Computed values

We ran PBEsol ΔSCF on r²SCAN+rVV10 geometries on an F atom (bonded to N; one of 3 alike) of intact adsorbed NF3 on bare Co(0001) slab (coverage 1.19 per nm²) (remark: its lab check passed, but had no case like this; at best metastable, as a reacted form is lower) and found that its core-level F 1s binding energy (from the Fermi level, calibrated to one measured line) is 685.84 eV. We ran PBEsol ΔSCF on r²SCAN+rVV10 geometries on an F atom (in F3S; bonded to S; F-S 1.75 Å; one of 2 alike) of reacted SF6 (split into F3S (on Ge), F (on Ge) and 2 × F (on Si)) on clean Si0.5Ge0.5(100)-p(2×2) with buckled dimers (coverage 0.82 per nm²) (remark: its lab check passed, but had no case like this; one random arrangement of the alloy; other products may be lower) and found that its core-level F 1s binding energy (from the vacuum level of the adsorbate-free surface, calibrated to one measured line) is 689.01 eV. We ran HSE06 ΔSCF on r²SCAN+rVV10 geometries on an F atom (in a molecule with no bond to the surface; bonded to Cl) of intact adsorbed ClF3 on α-cristobalite SiO2(101) with 2.4 OSiMe3 and 2.4 OH per nm² (coverage 0.61 per nm²) (remark: its lab check passed, but had no case like this; one of several forms of this termination; at best metastable, as a reacted form is lower; less sure, as electrons probably drifted into a level that the hole pulls down; a charge-transfer final state, so the main line may lie higher) and found that its core-level F 1s binding energy (from the vacuum level of the adsorbate-free surface, calibrated to one measured line) is 692.34 eV. When an added F atom (bonded to 1 Si at 1.59 Å; 0.7 Å into the amorphous SiO2 from the Si/SiO2 interface at the channel's lower face) at a Si dangling bond (backed by two Si and one O) with added F (charge 0; at the Si/SiO2 interface at the channel's lower face) in a stack of model 2 HfO2/SiO2/Si(001) heterostructure is calculated with r²SCAN ΔSCF on HSE06 geometries (remark: atoms' shifts narrowly missed their lab check; one small model of the interface), the core-level F 1s binding energy (from the valence band maximum of Si, calibrated to one measured line) is 685.55 eV. When an added F atom (bonded to 1 Si at 1.60 Å; 0.8 Å into the amorphous SiO2 from the interface at the Si face (0001) of 4H-SiC) at a Si dangling bond (backed by three C) with added F (charge 0; at the interface at the Si face (0001) of 4H-SiC) in a stack of nitrided 4H-SiC/SiO2 stack with (0001) and (000-1) interfaces is calculated with r²SCAN ΔSCF on HSE06 geometries (remark: atoms' shifts narrowly missed their lab check; one small model of the interface), the core-level F 1s binding energy (from the valence band maximum of 4H-SiC, calibrated to one measured line) is 684.64 eV. When a surface F atom (bonded to Al; 0.1 Å below the adsorbate-free surface's top heavy atom; one of 6 alike) beside intact adsorbed acetylacetone (enol) on AlN(0001), with three F for every four top Al atoms (coverage 1.00 per nm²) is calculated with HSE06 ΔSCF on r²SCAN+rVV10 geometries (remark: its lab check passed, but had no case like this; the slab has an unscreened polarization field; the slab's own field lowers the top's lines by roughly 0.55 eV against the substrate's; a bond of the surface opens), the core-level F 1s binding energy (from the vacuum level of the adsorbate-free surface, calibrated to one measured line) is 690.26 eV. We ran PBEsol ΔSCF on r²SCAN+rVV10 geometries on an F atom (bonded to Si, and to Hf of the surface; F-Si 1.69 Å, F-surface Hf 2.34 Å; one of 2 alike) of intact adsorbed SiF4 on clean m-HfO2(001) (coverage 0.95 per nm²) (remark: its lab check passed, but had no case like this; the surface is metastable, as it has a lower form; at best metastable, as a reacted form is lower; a bond of the surface opens) and found that its core-level F 1s binding energy (from the vacuum level of the adsorbate-free surface, calibrated to one measured line) is 692.00 eV. We ran PBEsol ΔSCF on r²SCAN+rVV10 geometries on an F atom (bonded to Si of the surface) of reacted XeF2 (split into Xe (with no bond to the surface), CH3F (with CH3 from the slab, with no bond to the surface) and F (on Si)) on CH3/Si(111) (1 ML, atop) (coverage 0.87 per nm²) (remark: its lab check passed, but had no case like this; other products may be lower) and found that its core-level F 1s binding energy (from the vacuum level of the adsorbate-free surface, calibrated to one measured line) is 689.41 eV. When an F atom (bonded to C, and to Ti of the surface; one of 2 alike) of intact adsorbed CH2F2 on bare TiN(100) (coverage 0.86 per nm²) is calculated with RPBE ΔSCF on r²SCAN+rVV10 geometries (remark: its lab check passed, but had no case like this; the hole is probably overscreened in this small cell), the core-level F 1s binding energy (from the Fermi level, calibrated to one measured line) is 688.74 eV. When a surface F atom (bonded to Al, and to Hf of the adsorbate; 0.1 Å below the adsorbate-free surface's top heavy atom; F-Al 1.73 Å, F-adsorbate Hf 2.19 Å) beside reacted HfCl4 (split into Cl3Hf (on F) and Cl (on Al)) on α-Al2O3(1-102) fluorinated to 8.2 terminal F plus 8.2 bridging F per nm² (coverage 0.82 per nm²) is calculated with PBEsol ΔSCF on r²SCAN+rVV10 geometries (remark: its lab check passed, but had no case like this; the surface is metastable, as it has a lower form; other products may be lower), the core-level F 1s binding energy (from the vacuum level of the adsorbate-free surface, calibrated to one measured line) is 695.02 eV. We ran r²SCAN ΔSCF on r²SCAN+rVV10 geometries on an F atom (in F5W; bonded to W; F-W 1.87 Å) of the adsorbed product of the step WF6 → WF5* + F* on bare Pt(111) slab (coverage 0.94 per nm²) (remark: its lab check passed, but had no case like this; the program warned about the relaxation's electronic state; the product may have lower forms; a charge-transfer final state, so the main line may lie higher) and found that its core-level F 1s binding energy (from the Fermi level, calibrated to one measured line) is 683.52 eV. When an added F atom (bonded to 1 Si at 1.61 Å; 0.5 Å into the amorphous Si2N2O from the interface) at a Si dangling bond (backed by three Si) with added F (charge 0; 0.3 Å into the Si from the interface) in a stack of Si2N2O/Si(001) interface is calculated with PBEsol ΔSCF on HSE06 geometries (remark: atoms' shifts narrowly missed their lab check; one small model of the interface), the core-level F 1s binding energy (from the valence band maximum of Si, calibrated to one measured line) is 685.52 eV. When an F atom (bonded to Xe) of intact adsorbed XeF2 on bare GaN(10-10) surface (coverage 1.01 per nm²) is calculated with r²SCAN ΔSCF on r²SCAN+rVV10 geometries (remark: its lab check passed, but had no case like this; at best metastable, as a reacted form is lower; less sure, as electrons probably drifted into a level that the hole pulls down), the core-level F 1s binding energy (from the vacuum level of the adsorbate-free surface, calibrated to one measured line) is 688.33 eV. We ran r²SCAN ΔSCF on r²SCAN+rVV10 geometries on an F atom (in F5W; bonded to W; F-W 1.85 Å; one of 4 alike) of the adsorbed product of the step O-H* + WF6 → O-WF5* + HF on GaAs (110) face with all top gallium sites singly occupied by OH and all top arsenic sites singly occupied by hydrogen (coverage 0.74 per nm²) (remark: its lab check passed, but had no case like this; the surface is metastable, as it has a lower form; the product may have lower forms; less sure, as electrons probably drifted into a level that the hole pulls down) and found that its core-level F 1s binding energy (from the vacuum level of the adsorbate-free surface, calibrated to one measured line) is 690.42 eV. When an F atom (bonded to C; one of 6 alike) of intact adsorbed hexafluoroacetylacetone (enol) on bare Al(111) slab (coverage 0.91 per nm²) is calculated with PBEsol ΔSCF on r²SCAN+rVV10 geometries (remark: its lab check passed, but had no case like this; the hole is probably overscreened in this small cell), the core-level F 1s binding energy (from the Fermi level, calibrated to one measured line) is 688.31 eV. When an F atom (in F4W; bonded to W, and to Ta of the surface; one of 3 alike) of reacted WF6 (split into F4W (on Ta) and 2 × F (on Ta)) on bare Ta(110) slab (coverage 0.81 per nm²) is calculated with r²SCAN ΔSCF on r²SCAN+rVV10 geometries (remark: its lab check passed, but had no case like this; other products may be lower), the core-level F 1s binding energy (from the Fermi level, calibrated to one measured line) is 685.29 eV.